First-principles data

With PET-MAD-S 1.6+D3(BJ) (machine-learned potential), we obtain for Zr2S3Se (Pmn21) a bulk modulus of 35 GPa.
With SevenNet-0 (machine-learned potential), we obtain for Sm6O6TeS2 (P-31m) a bulk modulus of 97 GPa.
Calculations on thallium hexafluorogermanate (Fm-3m) with DFT (PBEsol) yield a bulk modulus of 23 GPa.
Calculations on U4Sb4Bi3As (I-42m) with PET-OMat-S (machine-learned potential) yield a bulk modulus of 70 GPa.
With GFN1-xTB (tight binding), we obtain for GaAl3P3Sb (R3m) a bulk modulus of 71 GPa.
Calculations on Zr4Nb4BiSb3 (Amm2) with r2SCAN meta-GGA yield a bulk modulus of 129 GPa.
With PET-OMAD-S (machine-learned potential), we obtain for Zr2Ti2As4TeSe3 (C2) a bulk modulus of 89 GPa.
With PET-OMat-S (machine-learned potential), we obtain for CaRh2Ge2 (P4/nmm) a bulk modulus of 113 GPa.
With PET-OMat-S (machine-learned potential), we obtain for Nb3Ir5 (Amm2) a bulk modulus of 259 GPa.
Calculations on HgZn3S3Te (P3m1) with DFT (PBEsol) yield a bulk modulus of 63 GPa.
Calculations on CaB2SiO6 (R-3) with DFT (PBEsol) yield a bulk modulus of 148 GPa.
With DFT (PBEsol), we obtain for GdPd2SiGe (Cmcm) a bulk modulus of 131 GPa.